Simulation summary

We ran DD-r2SCAN on a titanium–magnesium defect pair (Ti_Hf–Mg_Hf) in monoclinic HfO2 (total spin moment of 0 μB in the 0 charge state and 1 μB in the -1 charge state, with a metastable structure in the 0 charge state) (remark: may be a broken-symmetry spin state; one charge is never the lowest (negative U); such values missed their lab check) and found that its vertical transition energy for radiative electron capture, initial charge state 0 is 4.27 eV.
When a ruthenium-for-aluminum substitution in sapphire (Al2O3) (charge -2, spin 1/2, about C1 symmetry, nucleus: Al with 6 O at 1.75 to 2.02 Å, 3.53 Å from the atom with the most spin) is calculated with DD-PBE0 on HSE06 geometries (remark: this charge is never the stable one), the aluminum-27 nuclear quadrupole coupling eQV_zz/h is -8.91 MHz and the N↑ − N↓ in the atom's Voronoi cell is 0.001 electrons.
When an In atom (with a share of the trapped electrons; neighbours O at 2.07, 2.18, 2.41, 2.46 and 2.55 Å; nearest metal In at 2.94 Å; 3.82 Å from the defect) at interstitial H (charge -1; as a hydroxyl; nearest metals Zn at 2.5 Å, Zn at 2.5 Å, Zn at 2.5 Å, Zn at 2.8 Å and Ga at 3.2 Å) in a-InGaZnO (In:Ga:Zn = 1:1:4) is calculated with LAK ΔSCF on r2SCAN geometries (remark: not checked against measurements; a learned potential made the glass; it may ionize in a larger cell; metals trap two of the electrons, and in HSE06 such forms are almost never as stable as charge +1; without the cell's charged background, about 0.2 eV higher per unit of positive charge), the ΔBE(In 3d) relative to the In mean in the defect-free film is -0.69 eV.
When a sulfur–manganese defect pair (S_N–Mn_Ga) in hexagonal GaN (charge +1, Cs symmetry, local vibrational mode: the 2nd highest of 3, in a phonon gap) is calculated with HSE06 at r2SCAN's lattice (remark: its lab check passed, but had no case like this), the vibrational frequency in the harmonic approximation is 397 cm-1.
We ran optB88-vdW on rev-vdW-DF2 geometries on an ordered monolayer of the alcohol C4H10O (R-OH → RO* + H*, R = butyl, H* on a surface anion) on bare SnO2(110) in the rutile structure (remark: not checked against measurements; sensitive to the slab's thickness; a small difference, which magnifies errors) and found that its incremental reaction energy per added molecule (2.33 → 3.11 nm⁻², negative if exothermic) is -1.8 eV.
When intergranular Mg in bcc Mo (Σ19 (116)[1-10] symmetric tilt boundary) (1.63 solute atoms/nm²) is calculated with r2SCAN (remark: this method missed its lab check), the min. E_seg, E(most stable segregation site) − E(most stable site in bulk Mo) is -0.99 eV.
We ran transition-state theory on PBEsol on an adsorbed Pd monomer at a type-B step (triangular microfacet) on Pt(111) (remark: the same calculation in r2SCAN+rVV10 missed its lab check on barriers) and found that its hop frequency per pathway for crossing the descending step at 25 °C is 39 s⁻¹, its hop frequency per pathway for crossing the descending step at 100 °C is 5700 s⁻¹, its hop frequency per pathway for crossing the descending step at 250 °C is 1.7e+06 s⁻¹ and its hop frequency per pathway for crossing the descending step at 400 °C is 3.9e+07 s⁻¹.
When the band of the Hf-Cl stretch of Cl bonded to Hf (one mode per cell) at the reacting site after the step HfCl3* → HfCl2* + Cl* (earlier: HfCl4 dissociates at its bond to Cl) on bare monoclinic ZrO2(-111) (1.3 nm² cell) is calculated with rev-vdW-DF2 (remark: such values missed their lab check in r2SCAN+rVV10; the product may have lower forms; less sure, as it couples to atoms that were held), the vibrational frequency in the harmonic approximation is 380 cm-1.
We ran RPBE on intergranular diffusion of Cu along the Σ5 (001) twist grain boundary of fcc Rh (remark: the same calculation in r2SCAN missed its lab check) and found that its ΔE_sub of Cu relative to the most stable Cu state there is 0.00 eV and its energy of the Cu–vacancy complex on Rh sites above the most stable Cu configuration there is 1.16 eV.
We ran r2SCAN on HSE06 geometries on a silicon–carbon defect pair (Si_B–C_B) in hexagonal BN (at the measured lattice, charge +1, spin 1/2, about C1 symmetry, nucleus: B with 3 N at 1.41 to 1.51 Å, 2.62 Å from the atom with the most spin) (remark: in a test radical the isotropic part was over 25% off the all-electron value) and found that its ¹¹B Fermi contact term A_iso is -2.35 MHz and its ¹¹B anisotropic hyperfine constant b (A∥ = a + 2b) is -0.62 MHz.
We ran ωB97X-D3(BJ) on the gas-phase reaction WCl6 + CH3CH2OH → W(CH3CH2O)Cl5 + HCl and found that its length of the newly formed W–O bond in the first product is 1.80 Å, its Mayer bond index for the W-O bond formed in the first product is 1.33, its charge on W in the first product from Hirshfeld population analysis is 0.62 e, its new H–Cl bond length in the second product is 1.28 Å and its Mayer bond order (MBO) of the newly formed H–Cl bond in the second product is 0.99.
When the surface step Cu(CH3N(CH3)CH2C(CH3)O)* → Cu* + CH3N(CH3)CH2C(CH3)O* on the Al/Cu-terminated η2-CuAl(001) surface (axes b < c < a) is calculated with r2SCAN+rVV10//rev-vdW-DF2 (remark: this method puts whole depositions too far uphill), the energy change of the surface reaction, each species adsorbed on its own is 0.07 eV.
We ran rev-vdW-DF2 on MoF6 adsorbed on the F-precovered (14.5 nm⁻²), Si-terminated (112) surface of tetragonal MoSi2 (slab cell with a surface area of 1.24 nm²) (remark: the surface itself rearranges; the layer rearranges into a lower form than its reference; it may split as it lands; the layer has a lower arrangement that the search missed; may include a further rebuilding of the surface) and found that its d(F_ads–Si_surf), shortest is 1.76 Å and its longest Mo-F bond length in the adsorbate is 2.21 Å.
We ran r2SCAN+rVV10 on rev-vdW-DF2 geometries on an ordered monolayer of the aminosilane C8H21NSi (O-H* + R-SiMe2(NMe2) → O-SiMe2R* + HNMe2, R = butyl) on hydroxylated wurtzite ZnO(0001), with 5.6 bridging OH per nm² (2-molecule cell, 2.22 molecules/nm²) (remark: this kind of calculation missed its lab check; the polar slab has an unscreened field; such changes were mostly too negative) and found that its work function change upon coating (vacuum level shift, no band bending) is 0.72 eV.
When CoAl (Pm-3m) (sheared along [001] on the (110) plane with hydrostatic pressure held at 4 GPa, remaining stresses relaxed, stress and strain referenced to the hydrostatically compressed crystal) is calculated with RPBE, the Cauchy shear stress τ under 21% shear deformation is 21.0 GPa, the Cauchy shear stress τ under 24.5% shear deformation is 21.8 GPa, the Cauchy shear stress τ under 28% shear deformation is 22.0 GPa, the Cauchy shear stress τ under 31.5% shear deformation is 21.5 GPa and the Cauchy shear stress τ under 35% shear deformation is 20.6 GPa.
We ran PBEsol with a finer k-mesh on r2SCAN+rVV10 geometries on the short-circuited Mo(110)/Pca2_1-ZrO2(001)/Mo(110) heterostructure (8 cation planes (abrupt, single domain), bcc molybdenum strained to the film, P with respect to cubic fluorite, 1/2 O vacancy and 1/2 F addition per outermost cation at the top interface, P pointing toward the top interface) (remark: the same calculation in HSE06 missed its lab check) and found that its Φn (P pointing away from the interface) is 1.22 eV, its electron injection barrier at the electrode to which the polarization points is 1.38 eV, its p-type SBH (polarization away from the interface) is 2.62 eV and its hole barrier Φh at the interface with positive bound polarization charge is 2.46 eV.
We ran r2SCAN on HSE06 geometries on a vacancy–titanium defect pair (V_Ga–Ti_Ga) in beta-Ga2O3 (q = +1, S = 1/2, 4-fold and 4-fold coordinated Ga sites with mean O–Ga distances of 1.84 and 1.84 Å, approximate C2 symmetry) (remark: the ground state is unsure; may be spin-contaminated) and found that its net unpaired spin on all gallium atoms combined is -0.02 electrons, its net unpaired spin on all oxygen atoms combined is 0.99 electrons and its net unpaired spin on all titanium atoms combined is 0.02 electrons.
When a tin–sulfur defect pair (Sn_Si–S_Si) in diamond cubic Si (charge +1, spin 1/2, about C3v symmetry, nucleus: Si with 4 Si at 2.35 to 2.37 Å, 3.76 Å from the atom with the most spin, mean of 6 alike) is calculated with r2SCAN on HSE06 geometries (remark: probably depends on the cell's size; the isotropic part lacks core polarization), the A_iso(²⁹Si) is -14.7 MHz and the anisotropic part b of the silicon-29 hyperfine interaction (where A∥ = a + 2b) is -0.89 MHz.
We ran r2SCAN on the La interstitial defect in hydrogenated amorphous silicon nitride with excess Si (SiN:H, 13 at.% H) (charge state q = +1, lowest-energy site per supercell, averaged over supercells) (remark: the glass is a bond-switching model) and found that its total magnetization is 0.0 μ_B.
We ran HSE06 on a Si atom (bonded to 1 H at 1.50 Å and 3 N at 1.67 to 1.74 Å; bonded to the added H; 1.8 Å into the amorphous Si3N4 from the interface) at an N vacancy with added H (charge 0; 0.3 Å into the amorphous Si3N4 from the interface) in a stack of Si(001)–Si3N4 interface (remark: one small model of the interface; atoms move off their sites) and found that its IAO atomic charge of silicon in the electronic ground state is 1.30 e.
We ran LAK on r2SCAN geometries on GaAlAs2 (P-4m2) with O on 6.25% of the As sites (1.4×10²¹ cm⁻³) (ordered alloy, periodic array of neutral dopants, at the undoped r2SCAN lattice, site symmetry mm2, no spin-orbit coupling) (remark: not checked against measurements; another form is close in energy, and other methods may prefer it; one dopant per cell can't show mixed charge states) and found that its number of mobile carriers per dopant in the bands of the host is 0.00.
When a chromium-for-zinc substitution in ordered Mg0.5Zn0.5Se (P-4m2) (ordered phase of the alloy) is calculated with DD-RSH-CAM (remark: this method missed its lab check on levels), the ZPL position for electron capture by a center of charge +1 is 3.10 eV, the structural relaxation energy after a defect of charge +1 captures an electron is 0.50 eV, the mean energy of the phonons coupled to electron capture by a center of charge +1 is 29 meV, the Huang–Rhys factor S (lower bound, electron capture, q = +1) is 17.2, the classical ΔEb for nonradiative electron capture at charge +1 is 3.39 eV and the emission peak energy for radiative electron capture in charge state +1 is 2.60 eV.
When a C atom (in C8H13Pt; bonded to H and 2 C, and to Si of the surface) of reacted Pt(MeCp)Me3 (split into C8H13Pt (on Ge and Si) and CH3 (on Si)) on bare Si0.5Ge0.5(100) in the p(2×2) buckled-dimer reconstruction (adsorbate coverage of 0.82 per nm²) is calculated with r2SCAN ΔSCF on r2SCAN+rVV10 geometries (remark: its lab check passed, but had no case like this; one random arrangement of the alloy; other products may be lower), the C 1s core-level binding energy (CLBE, from the surface's pre-adsorption vacuum level, aligned to one measured peak) is 289.44 eV.
When a 2-atom Ni cluster on α-cristobalite SiO2(101) with 2.4 OSiMe3 and 2.4 OH per nm² (lowest form found, unreacted with the surface) is calculated with r2SCAN+rVV10 (remark: this method missed its lab check; may include a change of the surface itself; an atom lies within the surface; rests on an intact structure that is metastable against reacting with the surface), the cluster binding energy per atom vs. separated adatoms on the surface (positive = bound) is 0.34 eV and the energy cost of splitting off one atom as an isolated adatom is 0.68 eV.
When the band of the rock of NH2 bonded to Si (the higher in wavenumber of 2 such; one mode per cell) at the reacting site before the step N-H* + SiMe3(NMe2) → N-SiMe3* + HNMe2 on NH2/NH-terminated amorphous Si3N4 (4.3 NH2/nm², 4.3 NH/nm²) (1.2 nm² per periodic cell) is calculated with rev-vdW-DF2 (remark: not checked against measurements; one small patch, and a learned potential made the glass), the infrared intensity I⊥ (per cell, field perpendicular to the surface plane) is 4.5 km/mol.
When a single Nb dopant replacing a host atom 4.6 Å under the W(100) surface is calculated with BEEF-vdW on rescaled rev-vdW-DF2 geometries (remark: the same calculation in rev-vdW-DF2 missed its lab check on pure metals), the ΔE_sub (Nb from Nb(s), W to W(s)) is -0.17 eV.
When an O atom (bonded to 3 In; 3.71 Å from the defect) at interstitial H (charge -1; as H on metal; nearest metals Zn at 1.7 Å, In at 1.8 Å, Ga at 2.8 Å, In at 3.3 Å and In at 3.4 Å) in a-InGaZnO (In:Ga:Zn = 4:1:1) is calculated with HSE06 on r2SCAN geometries (remark: such values missed their lab check; a learned potential made the glass; usually not the lowest form at this charge), the C_Q (e²qQ/h) of ¹⁷O is 4.82 MHz.
We ran TASK on r2SCAN geometries on anatase-phase TiO2 (space group I41/amd) with 1.56% of the O atoms replaced by Cl (9.1×10²⁰ cm⁻³) (neutral dopants repeated periodically, r2SCAN lattice constants of the undoped host, site symmetry m (Cs), SOC neglected) (remark: the same calculation in HSE06 missed its lab check; another form is close in energy, and other methods may prefer it) and found that its EF − E_VBM is 3.392 eV, its electron effective mass from the plasma frequency is 0.973 mₑ and its ωp (unscreened) is 1.14 eV.
When gaseous TiCl2(OH) (name: dichloro(hydroxo)titanium) is calculated with binary-encounter-Bethe (BEB) theory on G0W0 levels//ωB97X-D3(BJ) (remark: not checked against measurements), the maximum of the total ionization cross section σ_ion(E) for electron collisions is 12.5 Å² and the electron energy at the ionization cross section maximum is 74 eV.
When W substituting for Al at the coincidence interface of RuAl(110) with Ta-terminated WC-type TaN(0001) (most stable site, one solute atom per 1.51 nm², matched at 6:10 surface cells, rotated by 24.7°, TaN strained by 1.6% and -0.5%) is calculated with r2SCAN (remark: an idealized interface, with no sites tried inside the TaN), the nearest Ru neighbor distance of the W solute is 2.57 Å, the nearest Al neighbor distance of the W solute is 2.91 Å, the Q_Bader(W solute) is 0.85 e and the Voronoi volume VV of solute W is 13.7 Å^3.
We ran PBE0-D3(BJ)/SMD//B3LYP-D4 on aq. HO2⁻ oxidation of Si(SiH3)(OH)2-SiH3 (Si-Si bond, Si cluster model) (with 1 more explicit water and 1 M etchant, oxidation over multiple steps) (remark: this method missed its lab check; with so few waters the separated reactants lie too high, so the etchant seems too reactive) and found that its relative Gibbs energy of the pre-reactive complex (25 °C, separated reactants as zero) is -15.1 kJ/mol, its ΔGIM relative to the sum of the isolated reactants (adduct intermediate, T = 25 °C) is -4.8 kJ/mol, its ΔG‡ of TS2 for Si–O formation with Si–Si cleavage, O–O cleavage and H transfer at 25 °C, measured from the separated reactants is -2.3 kJ/mol and its ΔGPC relative to isolated reactants (T = 25 °C) is -535.3 kJ/mol.
We ran r2SCAN on an O atom (bonded to 2 In and 1 Ga; 3.37 Å from the defect) at interstitial H (charge -1; as H on metal; nearest metals In at 1.8 Å, In at 2.0 Å, Ga at 2.9 Å, In at 3.1 Å and In at 3.3 Å) in amorphous In-Ga oxide (In:Ga = 3:1) (remark: not checked against measurements; a learned potential made the glass; usually not the lowest form at this charge; without the cell's charged background, about 0.2 eV higher per unit of positive charge; with the core hole its sign may differ) and found that its initial-state contribution to the O 1s binding energy shift from the average over O atoms in the defect-free film is 0.39 eV and its ΔEB(O 1s, initial state) with respect to the same site in the defect-free cell is -0.01 eV.